HSE06 (relaxed in HSE06) run on O at an interstitial site in a-InGaZnO4, at a site where it rests at charge 0 as a peroxide ion, with O bonded to Ga at 2.04 Å, Zn at 2.16 Å, In at 2.27 Å, and O bonded to Ga at 2.06 Å, Ga at 2.15 Å, In at 2.42 Å (remark: a learned potential made the glass; not checked against measurements, and a related check on crystals missed; the RPA puts such levels lower in energy; one site in one model; includes a lasting rearrangement of the glass) finished: transition level below conduction band (0/-2) = 1.02 eV
HSE06 (relaxed in HSE06) run on O interstitial in an amorphous Ga-Zn mixed oxide (Ga:Zn = 5:1 by moles of metal), site hosting a peroxo group at defect charge 0, one O having Ga and Zn neighbors at 2.00 and 2.32 Å respectively, its partner two Ga at 1.89 and 1.93 Å (remark: a learned potential made the glass; not checked against measurements, and a related check on crystals missed; one site in one model) finished: transition level below conduction band (0/-1) = 1.61 eV, transition level below conduction band (-1/-2) = 2.07 eV, transition level above valence band (0/-1) = 1.76 eV, transition level above valence band (-1/-2) = 1.30 eV